Q: What does PET-OMat-S+D3(BJ) (machine-learned potential) give for a neutral In vacancy in Y2ScInN4 in Cmmm (32-atom cell, from the pure elements)?
A: The ΔE$_f$ is 4.2 eV.

Q: What does GGA-PBEsol give for V$_{\mathrm{Ni}}^{×}$ (site 1 of 4) in Ni$_9$MoTi$_2$ in P4/mmm, No. 123 (48-atom cell, μ$_i$ = μ$_i$(pure element))?
A: The ΔE$_f$ is 1.7 eV.

Task: estimate the HSE result for a neutral Nb vacancy in HfTa2Nb2C5 in R-3m (40-atom cell, from the pure elements) (remark: doubtful: it includes the strain energy of another functional's geometry).
Answer: ΔE$_f$ 6.1 eV

Q: What does PET-MAD-S 1.6 (machine-learned potential) give for H$_{\mathrm{i}}^{×}$ in Sn$_3$Y$_{10}$As$_3$ in P$\bar{6}$2m, No. 189 (32-atom cell, μ$_i$ = μ$_i$(pure element))?
A: The ΔE$_f$ is -0.7 eV.

Q: What does DFT-LDA give for V$_{\mathrm{Pd}}^{×}$ (site 1 of 3) in Pd$_4$Sr$_2$GeAs$_3$ in P$\bar{4}$m2, No. 115 (30-atom cell, μ$_i$ = μ$_i$(pure element)) (remark: doubtful: it includes the strain energy of another functional's geometry)?
A: The ΔE$_f$ is 1.2 eV.

Task: estimate the TM result for V$_{\mathrm{Y}}^{×}$ in Al$_3$PtY$_3$Si$_2$ in P$\bar{6}$2m, No. 189 (27-atom cell, μ$_i$ = μ$_i$(pure element)) (remark: doubtful: it includes the strain energy of another functional's geometry).
Answer: ΔE$_f$ 3.5 eV

Task: estimate the r²SCAN result for C$_{\mathrm{N}}^{×}$ (site 1 of 2) in Nb$_2$Zr$_4$C$_3$N$_3$ in C2/m, No. 12 (36-atom cell, μ$_i$ = μ$_i$(pure element)).
Answer: ΔE$_f$ 1.8 eV

Task: estimate the HSE result for a neutral S vacancy (site 4 of 5) in a sheet of NbW2S5Te (27-atom cell, from the pure elements) (remark: doubtful: it includes the strain energy of another functional's geometry).
Answer: ΔE$_f$ 2.9 eV